{"compound": "NiPtOCl2", "space_group": "No. 15", "method": "r2SCAN", "mean atomic volume [Å^3/atom]": 18.4}